{"formula": "amorphous SiO2 with 4.1 OH per nm²", "case": "reaction O-H* + O-Pd(acac)* → (O)2Pd* + Hacac (later ligand exchange; following O-H* + Pd(acac)2 → O-Pd(acac)* + Hacac; the grafted Pd is bonded to one O and one OH of the surface), 1.45 nm² cell", "xc": "HSE06-D3(BJ)//r²SCAN+rVV10", "remark": "r2SCAN+rVV10 missed its lab check on barriers; may be largely strain; one patch of a glass that a learned potential made", "activation barrier (from the start of the path) [eV]": 1.05, "reverse barrier (from the adsorbed products) [eV]": 0.16}